Calculated properties

Within r2SCAN+rVV10, C5H9ErN2O8 (No. 20) is found to have a mean Bader charge (N) of -1.35 e, a mean Bader charge (H) of 0.28 e, a mean Bader charge (Er) of 2.34 e, a mean Bader charge (C) of 1.64 e and a mean Bader charge (O) of -1.29 e.
Within r2SCAN+rVV10, RuHg2RbBr8 (No. 2) is found to have a mean Bader charge (Rb) of 0.88 e, a mean Bader charge (Hg) of 0.71 e, a mean Bader charge (Ru) of 0.94 e and a mean Bader charge (Br) of -0.40 e.
Within r2SCAN meta-GGA, Ga12IrCa2 (No. 123) is found to have a mean Bader charge (Ca) of 1.38 e, a mean Bader charge (Ir) of -1.42 e and a mean Bader charge (Ga) of -0.11 e.
Eu4N2HBr (No. 166) was studied in r2SCAN meta-GGA, where its mean Bader charge (Eu) equals 1.34 e, its mean Bader charge (N) equals -1.88 e, its mean Bader charge (H) equals -0.78 e and its mean Bader charge (Br) equals -0.82 e.
TaMnO3F (No. 2) was studied in r2SCAN+U, where its mean Bader charge (Mn) equals 1.61 e, its mean Bader charge (Ta) equals 2.98 e, its mean Bader charge (O) equals -1.26 e and its mean Bader charge (F) equals -0.81 e.
defect chalcopyrite CdIn2Se4 (I-4) was studied in r2SCAN+rVV10, where its mean Bader charge (Cd) equals 0.78 e, its mean Bader charge (In) equals 1.12 e and its mean Bader charge (Se) equals -0.76 e.
BiFr3O4 (No. 2) was studied in r2SCAN+rVV10, where its mean Bader charge (Fr) equals 0.85 e, its mean Bader charge (Bi) equals 2.35 e and its mean Bader charge (O) equals -1.22 e.
Within r2SCAN meta-GGA, SnPd8Ge2 (No. 12) is found to have a mean Bader charge (Pd) of -0.23 e, a mean Bader charge (Sn) of 0.78 e and a mean Bader charge (Ge) of 0.53 e.
Within r2SCAN meta-GGA, YZr2InN (P4/mmm) is found to have a mean Bader charge (Y) of 1.47 e, a mean Bader charge (Zr) of 1.15 e, a mean Bader charge (In) of -1.70 e and a mean Bader charge (N) of -2.06 e.
Within r2SCAN meta-GGA, Ga4AuBa2Ge3 (No. 115) is found to have a mean Bader charge (Ba) of 1.27 e, a mean Bader charge (Au) of -1.01 e, a mean Bader charge (Ga) of 0.09 e and a mean Bader charge (Ge) of -0.64 e.
Within r2SCAN meta-GGA, ScFe2B2 (I4/mmm) is found to have a mean Bader charge (Sc) of 1.65 e, a mean Bader charge (Fe) of 0.09 e and a mean Bader charge (B) of -0.91 e.
Within r2SCAN meta-GGA, IrCsTeO6 (No. 74) is found to have a mean Bader charge (Cs) of 0.92 e, a mean Bader charge (Ir) of 2.16 e, a mean Bader charge (Te) of 3.42 e and a mean Bader charge (O) of -1.08 e.
BaPt5Ge3 (Cmcm) was studied in r2SCAN meta-GGA, where its mean Bader charge (Ba) equals 1.37 e, its mean Bader charge (Pt) equals -0.60 e and its mean Bader charge (Ge) equals 0.54 e.
MnHfAs (No. 11) was studied in r2SCAN meta-GGA, where its mean Bader charge (Hf) equals 1.43 e, its mean Bader charge (Mn) equals 0.18 e and its mean Bader charge (As) equals -1.62 e.
Within r2SCAN meta-GGA, FrOH·H2O (Cmc21) is found to have a mean Bader charge (Fr) of 0.89 e, a mean Bader charge (O) of -1.34 e and a mean Bader charge (H) of 0.59 e.
K2YPaSe4 (P2/m) was studied in r2SCAN+rVV10, where its mean Bader charge (K) equals 0.79 e, its mean Bader charge (Y) equals 1.94 e, its mean Bader charge (Pa) equals 1.91 e and its mean Bader charge (Se) equals -1.36 e.
Within r2SCAN+rVV10, Cd2TeSe (No. 115) is found to have a mean Bader charge (Cd) of 0.71 e, a mean Bader charge (Te) of -0.61 e and a mean Bader charge (Se) of -0.81 e.
MnNaRbI4 (No. 11) was studied in r2SCAN+U+rVV10, where its mean Bader charge (Rb) equals 0.84 e, its mean Bader charge (Na) equals 0.88 e, its mean Bader charge (Mn) equals 1.15 e and its mean Bader charge (I) equals -0.72 e.
AsTe (No. 164) was studied in r2SCAN+rVV10, where its mean Bader charge (As) equals 0.11 e and its mean Bader charge (Te) equals -0.11 e.
Within r2SCAN meta-GGA, CuLaSrSi3 (No. 69) is found to have a mean Bader charge (Sr) of 1.35 e, a mean Bader charge (La) of 1.48 e, a mean Bader charge (Cu) of -0.58 e and a mean Bader charge (Si) of -0.75 e.
Within r2SCAN+U+rVV10, CoBr3 (No. 12) is found to have a mean Bader charge (Co) of 1.11 e and a mean Bader charge (Br) of -0.37 e.
Within r2SCAN+rVV10, C6H12Cl2HgN4O3 (No. 2) is found to have a mean Bader charge (Hg) of 0.97 e, a mean Bader charge (C) of 0.93 e, a mean Bader charge (O) of -1.25 e, a mean Bader charge (N) of -1.27 e, a mean Bader charge (H) of 0.28 e and a mean Bader charge (Cl) of -0.55 e.
Within r2SCAN meta-GGA, KRuInH6 (P312) is found to have a mean Bader charge (K) of 0.84 e, a mean Bader charge (Ru) of 0.20 e, a mean Bader charge (In) of 1.16 e and a mean Bader charge (H) of -0.37 e.
AlRh2Sc (No. 225) was studied in r2SCAN meta-GGA, where its mean Bader charge (Sc) equals 1.58 e, its mean Bader charge (Rh) equals -1.61 e and its mean Bader charge (Al) equals 1.64 e.
Sr4Mn3O10 (Cmce) was studied in r2SCAN+U, where its mean Bader charge (Sr) equals 1.64 e, its mean Bader charge (Mn) equals 1.95 e and its mean Bader charge (O) equals -1.24 e.
CuPt4Ca2Sb3 (No. 115) was studied in r2SCAN meta-GGA, where its mean Bader charge (Ca) equals 1.48 e, its mean Bader charge (Pt) equals -1.07 e, its mean Bader charge (Cu) equals 0.17 e and its mean Bader charge (Sb) equals 0.38 e.
Al8Au3Y3 (No. 12) was studied in r2SCAN meta-GGA, where its mean Bader charge (Y) equals 1.60 e, its mean Bader charge (Au) equals -2.93 e and its mean Bader charge (Al) equals 0.50 e.
Within r2SCAN+rVV10, C7H5I2O2Re (No. 12) is found to have a mean Bader charge (Re) of 1.23 e, a mean Bader charge (H) of 0.13 e, a mean Bader charge (C) of 0.15 e, a mean Bader charge (O) of -1.19 e and a mean Bader charge (I) of -0.30 e.
Within r2SCAN+rVV10, InRb4I5 (No. 79) is found to have a mean Bader charge (Rb) of 0.82 e, a mean Bader charge (In) of 0.63 e and a mean Bader charge (I) of -0.78 e.
Within r2SCAN meta-GGA, MnHfAs2 (No. 164) is found to have a mean Bader charge (Hf) of 1.73 e, a mean Bader charge (Mn) of 0.97 e and a mean Bader charge (As) of -1.35 e.
Within r2SCAN+rVV10, TaC10N2H10Cl4 (No. 12) is found to have a mean Bader charge (N) of -1.40 e, a mean Bader charge (H) of 0.09 e, a mean Bader charge (Ta) of 2.44 e, a mean Bader charge (C) of 0.19 e and a mean Bader charge (Cl) of -0.62 e.
anti-ThCr2Si2-type BiCe2O2 was studied in r2SCAN meta-GGA, where its mean Bader charge (Ce) equals 1.95 e, its mean Bader charge (Bi) equals -1.26 e and its mean Bader charge (O) equals -1.33 e.